Calculated properties

MoNbSe4 (space group No. 8) by DFT (LDA) (remark: doubtful: it includes the strain energy of another functional's geometry) => E_f -0.80 eV/atom
AlGa4As5 (space group No. 8) by SevenNet-0+D3(BJ) (machine-learned potential) => E_f -0.34 eV/atom
Al2SeS (space group No. 156), two-dimensional crystal, 1 layer by DFT (LDA) => E_f -0.79 eV/atom
Zr3CN2 (space group No. 71) by DFT (PBE) => E_f -1.51 eV/atom
GeSb2Te4 (space group R3m) by RPBE (remark: doubtful: it includes the strain energy of another functional's geometry) => E_f -0.10 eV/atom [experiment: GeSb2Te4 (layered tetradymite-like, R-3m): formation enthalpy -79.14 kJ/mol (298 K, silver-saturated, extrapolated from 455-505 K, EMF of galvanic cells)]
Na5Cl3I2 (space group C2/m) by DFT (PBEsol) (remark: doubtful: it includes the strain energy of another functional's geometry) => E_f -1.63 eV/atom
AlGa4Sb5 (space group No. 160) by PW91 (remark: doubtful: it includes the strain energy of another functional's geometry) => E_f -0.16 eV/atom
gallium(II) sulfide (space group No. 166), two-dimensional crystal, 1 layer by PBE+D3(BJ) => E_f -0.67 eV/atom
GaB3N2P2 (space group No. 8) by PET-OMAD-S (machine-learned potential) => E_f -0.24 eV/atom
Hf4Ti4C5 (space group C2/m) by SevenNet-l3i5 (machine-learned potential) => E_f -0.77 eV/atom
AlInS3 (space group No. 155) by PET-OMAD-S (machine-learned potential) => E_f -0.81 eV/atom
Pb2MoWO8 (space group I-4) by DFT (LDA) (remark: doubtful: it includes the strain energy of another functional's geometry) => E_f -2.15 eV/atom
Nb2Ta3C5 (space group No. 166) by DFT (PBE) => E_f -0.65 eV/atom
Sn2ZrSeS5, two-dimensional crystal by WC (remark: doubtful: it includes the strain energy of another functional's geometry) => E_f -0.76 eV/atom
ZnCdBe2TeSe3 (space group No. 8) by revPBE+D3 => E_f -0.52 eV/atom
W3MoCr4N8 (space group No. 164) by DFT (PBEsol) (remark: doubtful) => E_f -0.58 eV/atom